At the GGA-PBEsol level, Ga2S2Te (I41md) (+1.5% biaxial strain in the (110) plane, other dimensions held) (remark: without LO-TO splitting) shows a highest phonon wavenumber at q = 0 (without LO–TO splitting) of 368 cm-1.
According to MACE-MPA-0 (machine-learned potential), Zr2PdSb3 (#115) (remark: without LO-TO splitting) has a highest phonon wavenumber at q = 0 (without LO–TO splitting) of 163 cm-1.
At the r²SCAN level, BaPbIn2N2 (#74) (remark: without LO-TO splitting) shows a highest phonon wavenumber at q = 0 (without LO–TO splitting) of 575 cm-1.
At the GFN1-xTB (tight binding) level, B4P2AsSb (R3m) (remark: without LO-TO splitting) shows a highest phonon wavenumber at q = 0 (without LO–TO splitting) of 773 cm-1.
At the r2SCAN+D3(BJ) level, Cs2AgAlCl6 (Fm-3m) (on the lattice of Cs2KAlCl6) (remark: without LO-TO splitting) shows a highest phonon wavenumber at q = 0 (without LO–TO splitting) of 277 cm-1.
At the GGA-PBEsol level, BaPdInAl2 (I4mm) (remark: without LO-TO splitting) shows a highest phonon wavenumber at q = 0 (without LO–TO splitting) of 249 cm-1.
At the SevenNet-l3i5 (machine-learned potential) level, PtNi (#166) (biaxially strained by -1% in the (11-20) plane) (remark: without LO-TO splitting) shows a highest phonon wavenumber at q = 0 (without LO–TO splitting) of 278 cm-1.
According to PET-OMAD-S (machine-learned potential), MgMo2O4 (Fd-3m) (at 3 GPa) (remark: without LO-TO splitting) has a highest phonon wavenumber at q = 0 (without LO–TO splitting) of 753 cm-1.
According to PET-MAD-S 1.6 (machine-learned potential), Ti8PbGe3 (#44) (P = 5 GPa) (remark: without LO-TO splitting) has a highest phonon wavenumber at q = 0 (without LO–TO splitting) of 319 cm-1.
At the MACE-MPA-0 (machine-learned potential) level, GaBAs2 (#160) (P = 5 GPa) (remark: without LO-TO splitting) shows a highest phonon wavenumber at q = 0 (without LO–TO splitting) of 412 cm-1.
At the r²SCAN level, Ga2Al2P3As (#156) (in the Ga2Al2P3Sb lattice) (remark: without LO-TO splitting) shows a highest phonon wavenumber at q = 0 (without LO–TO splitting) of 420 cm-1.
At the r2SCAN+D3(BJ) level, AuNO2F6 (P2/m) (at 1 GPa) (remark: without LO-TO splitting) shows a highest phonon wavenumber at q = 0 (without LO–TO splitting) of 2446 cm-1.
According to GGA-PBEsol, Ni2AlSi2 (#164) (remark: without LO-TO splitting) has a highest phonon wavenumber at q = 0 (without LO–TO splitting) of 411 cm-1.
At the DFT-LDA level, Hg3S2Te (#44) (remark: without LO-TO splitting) shows a highest phonon wavenumber at q = 0 (without LO–TO splitting) of 280 cm-1.
According to SevenNet-l3i5 (machine-learned potential), NiAlGe (#216) (+0.8% uniaxial deformation along [110]) (remark: without LO-TO splitting) has a highest phonon wavenumber at q = 0 (without LO–TO splitting) of 278 cm-1.
At the r²SCAN level, Sr2RuAlO6 (#225) (remark: not the ground state; without LO-TO splitting) shows a highest phonon wavenumber at q = 0 (without LO–TO splitting) of 821 cm-1.